First-principles data

DFT-r2SCAN gives an In atom (with a share of the trapped electrons; neighbours O at 2.23, 2.34, 2.36 and 2.60 Å; nearest metal In at 3.09 Å; 1.5 Å from the defect) at an O vacancy holding one H (charge -1; as H on metal; the missing O was bonded to 3 In; nearest metals In at 1.5 Å, In at 2.2 Å, Ga at 2.5 Å, In at 2.7 Å and In at 3.5 Å) in amorphous multicomponent oxide with In, Ga and Zn cations in a mole ratio of 3:1:2 (remark: not checked against measurements; a learned potential made the glass; it may ionize in a larger cell; metals trap two of the electrons, and in HSE06 such forms are almost never as stable as charge +1; includes a lasting rearrangement of the glass; without the cell's charged background, about 0.2 eV higher per unit of positive charge; with the core hole its sign may differ) an initial-state chemical shift of the In 1s binding energy from its mean in the defect-free film of 0.53 eV and an initial-state contribution to the In 1s binding energy shift, referenced to the same atom with no defect present of 0.61 eV.
PBE0-D3(BJ)//ωB97X-D3(BJ) predicts that the gas-phase dissociative electron attachment e⁻ + tBuCOOH → (CH3)3CCO + OH⁻ (parent molecule: pivalic acid) (remark: not checked against measurements) has an Eth (thermochemical, 0 K) of 2.98 eV.
DFT-r2SCAN predicts that the point defect F_i in NiSi [Pnma] (another low site, F takes a site of Si and pushes that atom out, F next to 1 Si and 2 Ni, host Si displaced off the lattice sites, 0.64 Å from the nearest ideal Si site) (remark: not checked against measurements) has a relative energy (above r2SCAN's most stable site, which has F next to 1 Si and 2 Ni, host Si displaced off the lattice sites; without zero-point energy) of 0.15 eV.
PBE0-D3(BJ) on r2SCAN+rVV10 geometries predicts that the reaction Si-O + HCl → Si-Cl + H-O of one molecule with one Si-O bond in Si27C18O45H54 model of organosilicate glass (SiCOH) with a methyl-to-silicon ratio of 2:3 (one bond chosen as representative, 1.62 Å long, coordination 4 O at the attacked Si and 2 Si at the leaving O, angle at that O 139°) (remark: the same calculation in r2SCAN+rVV10 missed its lab check on reaction energies; the glass is a bond-switching model) has a reaction energy relative to the gas-phase molecule and the pristine glass (negative = exothermic) of 0.32 eV.
HSE06-D3(BJ)//r2SCAN+rVV10 predicts that the reaction Zn(C2H5)* + F* + Zn(C2H5)2(g) → Zn(C2H5)2* + ZnF(C2H5)(g) at a top Zn atom (originally bonded to 5 F) on ZnF2(110) (1.65 nm² cell) (remark: not checked against measurements; a state may be metastable) has a ligand uptake energy (negative = exothermic) of 1.54 eV.
PBE0-D3(BJ)//ωB97X-D3(BJ) gives the gas-phase DEA pathway of Ru(C6H6)(C4H6) with Ru(C4H6)⁻ as the ionic fragment and C6H6 as the neutral fragment (ligand: butadiene) (remark: not checked against measurements) an Eth (thermochemical, 0 K) of 2.60 eV.
HISS gives an O vacancy near the interface of amorphous HfO2 on amorphous In2O3 (6.5 Å into the amorphous In2O3 from interface 1, at a site bonded to 4 In, Fermi level at the VBM of amorphous In2O3, against O2 molecules) (remark: one site in one model; not checked against measurements) a formation energy (q = 0) of 4.07 eV.
CCSD(T) with measured sublimation enthalpies gives the reaction Rh(acac)(cod)(g) + 11 NH3(g) → Rh(s) + 11 HCN(g) + 2 CO(g) + 41/2 H2(g) (acac: acetylacetonate, cod: 1,5-cyclooctadiene) an enthalpy change of the reaction at 298 K of 20.74 eV.
r2SCAN on r2SCAN+rVV10 geometries gives a surface W atom (bonded to 10 W, and to B and 2 Cl of the adsorbate; 0.2 Å above the adsorbate-free surface's top heavy atom) beside reacted BCl3 (split into BCl (on W) and 2 × Cl (on W)) on W(110) (clean surface) (0.88 nm⁻² coverage) (remark: other products may be lower) a ground-state Bader charge of W of 0.43 e and a Bader charge of W with the core hole (hole charge included) of -0.12 e.
DFT-HSE06 gives wurtzite AlN with Ca on 12.5% of the cation sites and Si on 12.5% of the cation sites (stress-free, one quasi-random Al36Ca6Si6N48 cell) (remark: not checked against measurements) a lattice parameter a of 3.166 Å and a lattice constant c of 5.045 Å.
PBEsol on r2SCAN geometries gives interstitial Mo in amorphous Nb2O5 (mean of per-cell minimum-energy sites) (remark: not checked against measurements; a learned potential made the glass) an ε(5+/6+) − Ev of 1.85 eV, an ε(2+/5+) − Ev of 2.24 eV, an ε(+/2+) − Ev of 2.27 eV and an ε(0/+) − Ev of 2.46 eV.
r2SCAN with HSE06 band edges gives the point defect Cr_Ga in beta-Ga2O3 [C2/m] (4i site, CN = 6 (O), mean d = 2.00 Å) (remark: this method missed its lab check on levels) an E_ZPL (electron capture, initial charge +1) of 2.51 eV, a lattice reorganization energy λ (e⁻ capture, initial q = +1) of 0.83 eV, an average phonon energy for electron capture in charge state +1 of 82 meV, a lower bound on the Huang–Rhys factor S for electron capture in charge state +1 of 10.1, a classical CC-diagram barrier to nonradiative electron trapping by a defect of charge +1 of 0.85 eV and a full width at half maximum of the emission band at 300 K for electron capture at charge +1 of 0.64 eV.
transition-state theory on optB88-vdW//r2SCAN+rVV10 predicts that dichlorodimethylsilane adsorbed on amorphous Al2O3 surface bearing 7.2 OH groups per nm² (lateral cell area 1.11 nm², under 10 Pa of gas) (remark: not checked against measurements; one patch of a glass that a learned potential made; the slab has a lower form) has a log₁₀ of the equilibrium fractional surface coverage of the undissociated molecule at 250 °C, reactions excluded of -5.0.
DFT-r2SCAN gives C bound to a monovacancy in Ru [P6_3/mmc] (C coordinated by 5 Ru) (remark: rough, from a coarse k-mesh) a relaxation volume of 1.4 Å^3.
harmonic transition-state theory on rev-vdW-DF2 predicts that SiH3F* → SiH2F* + H* on Ir(211) (remark: this method missed its lab check on barriers; it probably has a faster way to split; no saddle was found on the path) has a log10(kf/s⁻¹) at 200 °C of 12.8, a log10(kf/s⁻¹) at 300 °C of 12.9, a log10(kf/s⁻¹) at 400 °C of 13.0 and a log10 of the reaction probability per gas-surface collision at 300 °C of -0.1.
DFT-HSE06 gives wurtzite ZnO with silicon substituted on 4.17% of cation sites and a compensating cation-vacancy concentration of 4.17% of cation sites (single-domain, fully relaxed Zn44Si2O48 supercell, one special quasi-random structure) (remark: the same calculation in r2SCAN+rVV10 missed its lab check) a piezoelectric coefficient d33 of 9.8 pm/V, a piezoelectric coefficient d31 of -4.8 pm/V, a piezoelectric coefficient d15 of -10.0 pm/V and a clamped-film piezoelectric coefficient d33,f along c of 5.44 pm/V.